Simulation summary

Task: estimate the HSE06 hybrid DFT result for MgGeV₂O₈ (space group P-4).
Answer: volume 21 Å³ per atom

Task: estimate the r2SCAN meta-GGA result for HfZnAlGe (space group Pmmm).
Answer: formation energy -0.3 eV per atom

Task: estimate the r2SCAN meta-GGA result for the (01-18) surface of Zr₃B₄C (space group R-3m).
Answer: work function 3.9 eV

Task: estimate the r²SCAN+rVV10 result for the (010) surface of LiVO₂(OH)₂ (space group C2/c).
Answer: surface energy 0.6 J/m²

Task: estimate the r2SCAN meta-GGA result for ScPt₅Te₂ (space group I4/mmm).
Answer: density 13.51 g/cm³, cohesive energy 5.14 eV/atom and states at Fermi level 0.69 per eV per atom

Q: What does r2SCAN meta-GGA give for Ba₆Mo₅O₂₀(AsO₄) (space group P-1)?
A: The density is 4.88 g/cm³, the energy above competing phases is 36 meV/atom and the cohesive energy is 5.71 eV/atom.

Task: estimate the r2SCAN meta-GGA result for NaSr4O4F (space group I4/m).
Answer: volume 17 Å³ per atom

Q: What does r2SCAN meta-GGA give for NaSr₅Zn₆O₁₂ (space group Pmn2₁) (remark: the magnetic order is undecided)?
A: The largest atomic moment is 0.10 μB, the magnetisation is 0.03 T, the size of the spin polarisation at Fermi level is 53 % and the lead of parallel spins over the best other order is 1 meV per magnetic atom.